Crystal  Case  Functional  Distance from the Ru atom to its nearest neighbour, S (charge +2) [Å]  Displacement of the Ru atom from the lattice site (charge +2) [Å]  Distance from the Ru atom to its nearest neighbour, S (charge +1) [Å]  Displacement of the Ru atom from the lattice site (charge +1) [Å]  Distance from the Ru atom to its nearest neighbour, S (charge -1) [Å]  Displacement of the Ru atom from the lattice site (charge -1) [Å]
zinc-blende ZnS  point defect Ru$_{\mathrm{Zn}}$  r2SCAN meta-GGA  2.26  0.05  2.30  0.09  2.40  0.01